- tetragonal Sr3GeO5 in I4cm, (101) surface plane: r2SCAN (remark: may be polar) surface energy 1.15 J m⁻²
- orthorhombic SrCdS2 (strontium cadmium sulfide) in Pnma: r2SCAN mean atomic volume 24.5 Å³/atom
- tetragonal intermetallic BaPd2In2 in P4/nmm: r2SCAN+rVV10 maximum zone-center phonon frequency without the nonanalytic correction 166 cm-1, lowest optic-mode frequency ω_opt,min -19 cm-1
- monoclinic NbCo2B (niobium cobalt boride) in P21/c: r2SCAN magnetization M 0.00 μ_B/atom
- orthorhombic Mg4ZnSe5 (magnesium zinc selenide) in Cmc21: evGW0 calculated bandgap energy 4.38 eV
- tetragonal Cs2Ag2F5 (cesium silver fluoride) in P4/mmm: r2SCAN+rVV10 mean atomic volume 19.1 Å³/atom
- rhombohedral Sc2GeSe in R-3m: linear response in r2SCAN λ 0.13
- cubic intermetallic Pd3PtIn4 in Im-3m: anisotropic Eliashberg theory in r2SCAN superconducting transition temperature from anisotropic Eliashberg theory with the r2SCAN functional 2.1 K
- SrGaGeH in P3m1: HSE06 Nv*K* (electrons, HSE06) 8.4, HSE06 electron effective mass along the lightest direction 0.20 m_e, HSE06 electron effective mass along the heaviest direction 0.84 m_e, minimum same-k energy spacing from the lowest conduction band to the next near the conduction band minimum in HSE06 1.03 eV, assured n-type complexity factor calculated with the HSE06 hybrid functional 8.4, assured HSE06 electron DOS effective mass 1.10 m_e
- monoclinic Ac(CN2)Cl in P21/m: HSE06 magnetization M 0.00 μ_B/atom
- D019 YAl3 in P63/mmc, (30-31) surface plane: r2SCAN E_vac − EF 3.81 eV
- rhombohedral LiScO2 (lithium scandium oxide) in R-3m: G0W0 from r2SCAN calculated spin-orbit-corrected G0W0 minimum direct gap 7.51 eV, calculated offset of the smallest direct gap above the band gap in G0W0 with SOC 0.86 eV
- rhombohedral In3GaO6 (indium gallium oxide) in R-3: r2SCAN+rVV10 bulk modulus 182 GPa
- Li2LaAu in Pmmn, (101) surface: r2SCAN E_vac − EF 2.89 eV
- orthorhombic Nb2O5 (niobium oxide) in Pmmn: HSE06 calculated Eg^dir 4.50 eV; vs experimental value: Nb2O5 (orthorhombic, Pbam): band gap = 3.5 eV
- Na4CuO3 in Cc: Boltzmann equation in the hybrid HSE06 HSE06 coherence fraction κC/(κP + κC) at room temperature 46.7 %, mean relative phonon linewidth at room temperature (HSE06) 6.7 %
- cubic NdCu3Fe4O12 (neodymium copper iron oxide) in Im-3: r2SCAN ΔHf -1.58 eV/atom
- cubic Ga4Bi3As (gallium bismuth arsenide) in P-43m: r2SCAN+rVV10 visible light transmission (VLT) at 10 nm film thickness 33 %, localised surface plasmon Q factor (−ε1/ε2) for 532 nm light 0.00, reflectivity at 532 nm 40 %, reflectivity difference ΔR between polarisations at λ = 532 nm 0 points
- cubic Fe2MnSi (iron manganese silicide) in Fm-3m, double counting: fixed, kelvin: 600: r2SCAN+DMFT at 600 K with a fixed double counting, paramagnetic, with an assumed rate for phonons paramagnetic ρ_DMFT(600 K) 191 μΩ cm
- CuInSiS4 in I-4, (101) surface: r2SCAN (remark: may be polar) surface energy 0.54 J m⁻²
- In2Si2O7 in C2/m, (110) surface: r2SCAN+rVV10 ionisation energy 7.61 eV
- hexagonal Hf2InN (hafnium indium nitride) in P63/mmc, temperature: 300, mass of: N, mass: 56.0: Boltzmann equation in the hybrid HSE06, with N's mass set to 56 (remark: without scattering by electrons; metallic, and in good metals electrons carry most of the heat; the lattice part leaves out scattering by electrons, so may be too high) κph,b (300 K, HSE06 BTE, modified mass for one atomic species) 18.51 W/m-K, κ_lat,c (300 K, BTE, HSE06, mass substitution on one element) 9.12 W/m-K
- rhombohedral intermetallic Na2Sr2Ag15 in R-3m: PBEsol ΔHf -0.12 eV/atom
- FeSi-type RhGe: r2SCAN, harmonic lowest zone-center optical phonon frequency from r2SCAN (imaginary modes shown as negative) 105 cm-1, frequency of the top phonon branch at Γ at the r2SCAN level, ignoring LO-TO splitting 284 cm-1, DFT (r2SCAN) frequency of the lowest-lying period-doubling lattice mode (imaginary taken as negative) 59 cm-1, r2SCAN imaginary soft-mode frequency (most negative value, 0 if none) 0 cm-1, highest r2SCAN phonon frequency 295 cm-1, avg. phonon freq. (DFT, r2SCAN) 165 cm-1
- Ca3Mo2O7 in Cc: r2SCAN+U+rVV10 ρ 4.66 g/cm³, formation energy with respect to competing phases 15 meV per atom
- monoclinic Na2ZnSi2O6 in C2/c: r2SCAN ΔHf -2.53 eV/atom
- trigonal TlMn3S6 (thallium manganese sulfide) in P-3m1: r2SCAN mean atomic volume 19.8 Å³/atom
- wurtzite-derived Zn2SbN3: HSE06 maximum directional lattice thermal conductivity κ_lat at room temperature (BTE with HSE06 force constants) 41.54 W/m-K
- orthorhombic DyPtSi (dysprosium platinum silicide) in Pnma: r2SCAN ΔHf -1.29 eV/atom
- trigonal Al2CS in P-3m1: r2SCAN calculated bandgap energy 2.94 eV
- monoclinic Cs2Gd4Cu4S9 (cesium gadolinium copper sulfide) in C2/m, (20-1) surface plane: r2SCAN surface energy 0.56 J m⁻²
- orthorhombic LaPdO3 (lanthanum palladium oxide) in Pnma: r2SCAN+rVV10 bulk modulus 180 GPa